formula, symmetry, case, method, remark, result
Mo3Al8, C2/m, "antisite Al on the Mo sublattice (Al_Mo), multiplicity 2, point symmetry C_2h, lattice angle β = 101°", PBEsol + dilute-defect thermodynamics with r²SCAN vibrations, not checked against measurements, log₁₀ of the thermal-equilibrium defect concentration per lattice site at 400 °C at exact stoichiometry -20.7; log10 of the equilibrium defect concentration per lattice site at 400 °C with 0.2 at.% excess Al -11.0; log10 of the equilibrium defect concentration per lattice site at 400 °C with 0.2 at.% excess Mo -30.0
SiHFBr⁺ formation from gas-phase SiHFClBr (e⁻ + SiHFClBr → SiHFBr⁺ + Cl + 2e⁻), -, -, CCSD(T)//ωB97X-D3(BJ), not checked against measurements, reaction threshold energy from thermochemistry at 0 K 12.71 eV
InSe monolayer on a polar single-layer α-In2Se3 substrate, -, "1×1-on-1×1 interface, polar layer strained to the common lattice, its dipole toward InSe relative to its dipole pointing away", r²SCAN+rVV10, not checked against measurements, change in total energy per unit area 0.71 meV/Å²; change in electrostatic potential difference (top vacuum minus bottom vacuum) 2.643 V; change in the interlayer electrostatic potential offset (mean over InSe atoms minus mean over polar-layer atoms) 1.286 V
β-silicon nitride, P63/m, "Al atom occupying a Si lattice site (Al_Si), ground-state configuration in each charge state", r2SCAN, not checked against measurements, defect relaxation volume for q = 0 4.8 Å^3
amorphous GaZnO_x (Ga/Zn = 5/1), -, "Ga atom (with a share of the trapped electrons; neighbours O at 1.90, 1.91 and 2.09 Å; nearest metal Ga at 2.54 Å; 1.79 Å from the defect) at an O vacancy holding one H (charge -1; as H on metal; the missing O was bonded to 2 Ga and 1 Zn; nearest metals Ga at 1.2 Å, Ga at 1.8 Å, Zn at 2.5 Å, Ga at 3.3 Å and Ga at 3.3 Å)", r²SCAN ΔSCF, "not checked against measurements; a learned potential made the glass; metals trap two of the electrons, and in HSE06 such forms are almost never as stable as charge +1; without the cell's charged background, about 0.2 eV higher per unit of positive charge", core-electron binding energy shift ΔCEBE of Ga 2p from the Ga mean in the defect-free film -0.93 eV
gas-phase DEA channel Ni(CO)3(thf) + e⁻ → Ni(CO)3⁻ + THF, -, thf: tetrahydrofuran, r²SCAN-D4//ωB97X-D3(BJ), not checked against measurements, reaction threshold energy from thermochemistry at 0 K -0.89 eV
HF2⁻-induced aluminum–nitrogen bond scission in [Al(OH)3–NH2]⁻(aq) (a molecular model of AlN under basic conditions), -, "with 3 extra explicit water molecules and 1 M etchant, route where the new group first attaches to the metal", ωB97M-V/SMD//B3LYP-D4, "this method missed its lab check; continuum solvation is poor at so high a charge; the metal has fewer neighbors than in many solids, so may react far more easily than its film; the metal may hold too few waters; ωB97M-V's barriers on metals are below measured ones", ΔG‡ component at 25 °C from the electronic energy in vacuum 85.8 kJ/mol; implicit-solvent correction to the activation free energy at 25 °C -74.6 kJ/mol; zero-point vibrational energy (ZPVE) contribution to the Gibbs energy of activation at 25 °C 0.1 kJ/mol; thermal enthalpy part of the Gibbs energy barrier at 25 °C -1.3 kJ/mol; entropic contribution (−TΔS‡) to the Gibbs free energy of activation at 25 °C 2.6 kJ/mol
IGZO (InGaZnO4), P2/m, "vacant Zn site next to a W atom occupying an In lattice site (Va_Zn–W_In), Ga and Zn ordered in rows, charge +2, spin 1/2, on the In site with 6 O at a mean 2.19 Å, about C1 symmetry, nucleus: O with 1 Zn at 1.99 Å and 3 In at 2.16 to 2.18 Å, 2.92 Å from the atom with the most spin", r²SCAN on HSE06 geometries, not fully relaxed, ¹⁷O nuclear quadrupole coupling e²Qq/h -0.65 MHz; atomic spin population (Voronoi partitioning) 0.028 electrons
gaseous MoCl(OH), -, name: chloro(hydroxo)molybdenum, ωB97M-V//ωB97X-D3(BJ), not checked against measurements, vertical ionization energy 8.28 eV; adiabatic ionisation potential (AIP) 7.90 eV; vertical electron affinity (VEA) 1.02 eV; adiabatic electron affinity 1.44 eV; first VDE of the corresponding monoanion 1.94 eV
tetragonal (P42/nmc) ZrO2 with Y on 6.25% of the cation sites and Ta on 6.25% of the cation sites, -, "clamped to the polar phase's (001) plane at -2% biaxial strain, in its own lowest orientation, one quasi-random Zr28Y2Ta2O64 cell", r²SCAN+rVV10, this method missed its lab check, energy above the polar Pca2_1 film 5.0 meV per formula unit
the reaction Co(C2H4)Cl* → CoCl* + C2H4* on Co(0001), -, -, harmonic transition-state theory on r²SCAN+rVV10//rev-vdW-DF2, the same calculation in rev-vdW-DF2 missed its lab check on barriers, "log10 k_f(200 °C) in s⁻¹ 10.9; log10 k_f(300 °C) in s⁻¹ 11.2; log10 k_f(400 °C) in s⁻¹ 11.5; log10 of the reverse rate coefficient in s⁻¹ per surface site at 300 °C, for unit coverages of the reacting species 11.7"
bcc Mo(110) / MnP-type PdSi(010) junction, -, "stack given from the bottom upwards, 15:3 matched surface cells, coherency strain up to 2.6%, azimuthal misorientation 2° between successive crystals' close-packed rows", r2SCAN, an idealized interface, "electrons lost per unit area by the lower Mo (Bader analysis, negative if gained) 2.6 e/nm²; upper-PdSi net Bader charge per unit area -2.6 e/nm²"
Ir, Fm-3m, Hf on Ir's site at the top of the slip by 1/6[11-2] on (111), RPBE on r²SCAN geometries, not checked against measurements, segregation energy at the site closest to the fault plane (negative = bound) -0.191 eV
amorphous InZnO_x (In/Zn = 2/1), -, "O atom (bonded to 2 In and 2 Zn; 2.78 Å from the defect) at interstitial H (charge -1; as a hydroxyl; nearest metals Zn at 2.2 Å, In at 2.6 Å, Zn at 2.9 Å, In at 3.1 Å and In at 3.1 Å)", r2SCAN, "such values missed their lab check; a learned potential made the glass; the structure isn't a minimum in HSE06; it may ionize in a larger cell; metals trap two of the electrons, and in HSE06 such forms are almost never as stable as charge +1; includes a lasting rearrangement of the glass; the sign means little, as η is near 1", NQCC C_Q for ¹⁷O 1.39 MHz; η_Q 0.94
"AlN(10-10), with one NH2 on each top Al and one H on each top N, after replacing 4.3 NH2 per nm² by Cl", -, "removal of one surface atom as AlCl3(g), 0.93 nm² cell", r²SCAN+rVV10, not checked against measurements; an upper bound, "E_removal (easiest site found, any ligands from the surface) 8.26 eV"
monoclinic gallia, -, "Co atom occupying a Ga lattice site (Co_Ga), oct. Ga site, uncharged, defect conc. 1E20/cm³", PBEsol (partly with r²SCAN force constants) + T-matrix and Boltzmann transport, the same calculation in r2SCAN missed its lab check, mean inverse phonon lifetime at 1.5 THz from defect-induced force-constant changes alone 0.42 ns⁻¹; mean inverse phonon lifetime at 2 THz from defect-induced force-constant changes alone 1.6 ns⁻¹; mean inverse phonon lifetime at 3 THz from defect-induced force-constant changes alone 5.7 ns⁻¹; mean inverse phonon lifetime at 4 THz from defect-induced force-constant changes alone 24 ns⁻¹; mean inverse phonon lifetime at 6 THz from defect-induced force-constant changes alone 52 ns⁻¹
monoclinic zirconium oxide, -, "H interstitial next to an Al atom occupying a Zr lattice site (H_i–Al_Zr), charge -2, atom: Zr with 1 H at 1.96 Å and 7 O at 2.10 to 2.34 Å, 2.0 Å from the defect", PBEsol ΔSCF on r²SCAN geometries, "such values missed their lab check, which had only other elements", Zr 3d XPS chemical shift relative to the defect-free host -0.70 eV
w-Zn0.67Mg0.33O with 8.33% In and 4.17% compensating vacancies on the cation sublattice, -, "zero pressure, one Zn26Mg16In4O48 SQS", HSE06, this method missed its lab check, calculated band gap (counting any defect levels) 2.78 eV
"Mo(110), with half a layer of O in threefold hollows (2×1)", -, "O atom (bonded to H and C, and to 2 Mo of the surface) of intact adsorbed hexafluoroacetylacetone (enol), coverage 0.89 per nm²", RPBE ΔSCF on r²SCAN+rVV10 geometries, "not checked against measurements; at best metastable, as a reacted form is lower", "core-level O 1s binding-energy shift (relative to O bonded to H and C in gaseous Hhfac, after adding the adsorbate-free surface's work function) -1.62 eV"
NH3* + I* → NH2* + HI* over the Al-terminated γ-TiAl (110) surface, -, -, harmonic transition-state theory on rev-vdW-DF2, "this method missed its lab check on barriers; a lower minimum lies just before the saddle; only an estimate, as no saddle converged", "lg(k_f/s⁻¹) at 200 °C, site-normalised, unit coverages -3.0; lg(k_f/s⁻¹) at 300 °C, site-normalised, unit coverages -0.1; lg(k_f/s⁻¹) at 400 °C, site-normalised, unit coverages 2.0"
"TiN(111), with a full layer of F in the places of the next N", -, "reaction Ru(tmm)(CO)3 → Ru(tmm)(CO)2* + CO (Ru(tmm)(CO)3 = tricarbonyl(trimethylenemethane)ruthenium), 0.93 nm² cell, gas at 10 Pa", transition-state theory on r²SCAN+rVV10, this method missed its lab check on sticking probabilities; a higher saddle may lie on the way, Arrhenius E_a of the reaction from the adsorbed state at 250 °C 1.91 eV; log10 of the prefactor of the reaction from the adsorbed state in s⁻¹ at 250 °C 14.1; log10(k/s⁻¹) from the adsorbed state at 250 °C -4.2; log10 of the reactive sticking coefficient at 250 °C -18.1
"dissociative electron ionisation of an isolated GaS molecule (products: Ga, S⁺, 2 e⁻)", -, -, ωB97M-V//ωB97X-D3(BJ), not checked against measurements, reaction threshold energy from thermochemistry at 0 K 13.89 eV
gas-phase reaction InH2(OEt) → InH3 + MeCHO, -, -, PBE0-D3(BJ), not checked against measurements, "enthalpy of reaction at 298 K 102.1 kJ/mol; entropy of reaction, ΔS_rxn (T = 298 K, P = 1 bar) 140 J/(mol K)"
otherwise bare amorphous HfO2 slab carrying 0.8 adsorbed HCl per nm², -, in-plane supercell area: 1.20 nm2, r²SCAN+rVV10, one patch of a glass that a learned potential made, "q_H from Bader charge analysis, averaged over added H with 1 O in the first coordination shell 0.61 e; mean H-O bond length for added hydrogen bonded to 1 O 0.961 Å"